Simulation summary

We ran DFT (PBE) on the antifluorite dipotassium hexachloroplatinate (111) surface in Fm3̄m (5.8 Å film) and found that its E_surf is 0.1 J m⁻².